When Cu$_{2}$NiCo$_{2}$ (space group P3m1) is calculated with PBEsol (remark: doubtful), the density of states within about 0.2 eV of the Fermi level is 0.842 states/eV per atom and the spin polarisation near the Fermi level is -60.37 %.
We ran PBEsol on ordered Sr$_{2}$Hg$_{0.5}$Cd$_{0.5}$Ge (space group R-3m) (pressurized to 1 GPa) and found that its volume is 28 Å³ per atom.